- FePt2Ni (space group P4/mmm): rSCAN net magnetic moment 1.26 μB/atom